Within r²SCAN, BaZr2Si2O (space group Pmmn) is found to have a magnetic moment per atom of 0.0 μ_B/atom.
ZrCoZn2 (space group I4/mmm) was studied in r²SCAN, where its magnetic moment per atom equals 0.0 μ_B/atom.
Ca3TeO6 (space group P21/c) was studied in r2SCAN+rVV10, where its magnetic moment per atom equals 0.0 μ_B/atom.
FeZrF6 (space group Immm) was studied in r2SCAN+U, where its magnetic moment per atom equals 0.0 μ_B/atom.
Within r²SCAN, orthorhombic VCoNi₂ (space group Cmcm) is found to have a magnetic moment per atom of 0.0 μ_B/atom.
ZnSnP2 (space group Pmc21) was studied in r²SCAN, where its magnetic moment per atom equals 0.0 μ_B/atom.
Within r²SCAN, monoclinic NaCuNb₂S₄ (space group P2₁/m) is found to have a magnetic moment per atom of 0.0 μ_B/atom.
rhombohedral CeGdSb₂ (space group R-3m) was studied in r²SCAN (remark: the magnetic order is undecided), where its magnetic moment per atom equals 0.0 μ_B/atom.
Within r²SCAN, monoclinic CsRh₃O₆ (space group C2/m) (remark: the magnetic order is undecided) is found to have a magnetic moment per atom of 0.0 μ_B/atom.
Within PBEsol, orthorhombic TiRh₃Ga₂ (space group Cmmm) is found to have a magnetic moment per atom of 0.0 μ_B/atom.
Within r²SCAN, hexagonal YHf₂Re₆ (space group P6₃/mmc) is found to have a magnetic moment per atom of 0.0 μ_B/atom.
Within r²SCAN, Zn3GeAs2S2 (space group P-4m2) is found to have a magnetic moment per atom of 0.0 μ_B/atom.
orthorhombic GeW₂O₈ (space group P2₁2₁2₁) was studied in HSE06, where its magnetic moment per atom equals 0.0 μ_B/atom.
Within r²SCAN, Sc9Co4Ga3 (space group P4/mmm) is found to have a magnetic moment per atom of 0.0 μ_B/atom.
Within r2SCAN+rVV10, orthorhombic Tb₆HgSe₄ (space group Cmcm) (remark: 4f moments left out) is found to have a magnetic moment per atom of 0.0 μ_B/atom.
Within r²SCAN, monoclinic MnAu₆Al₂ (space group C2/m) (remark: the magnetic order is undecided) is found to have a magnetic moment per atom of 0.0 μ_B/atom.
Within r²SCAN, cubic BaIr₄Sb₁₂ (space group Im-3) is found to have a magnetic moment per atom of 0.0 μ_B/atom.
CdIn2Sn2Se2S6 (space group Imm2) was studied in r2SCAN+rVV10, where its magnetic moment per atom equals 0.0 μ_B/atom.
orthorhombic CoGa₂ (space group Fddd) was studied in r²SCAN, where its magnetic moment per atom equals 0.3 μ_B/atom.
Within r2SCAN+rVV10, tetragonal RbAl₃Sb₂Te₂ (space group I-4m2) is found to have a magnetic moment per atom of 0.0 μ_B/atom.
BaAu2SnSe4 (space group P-421c) was studied in r²SCAN, where its magnetic moment per atom equals 0.0 μ_B/atom.
Within r2SCAN+rVV10, Cd2SnGeN4 (space group Pmn21) is found to have a magnetic moment per atom of 0.0 μ_B/atom.
Within r²SCAN, orthorhombic Be₂In₃Al₂Si₂N₉ (space group Pna2₁) is found to have a magnetic moment per atom of 0.0 μ_B/atom.
trigonal Sr₂Si₂H₇ (space group P-3) was studied in r²SCAN, where its magnetic moment per atom equals 0.0 μ_B/atom.